Computed values

ordered ZnSe0.2S0.8 (space group I-4, no. 82)
functional: HSEsol
net magnetic moment μ: 0.00 μ_B/atom

Ta4MoC4 (space group P3m1, no. 156)
functional: r²SCAN
net magnetic moment μ: 0.00 μ_B/atom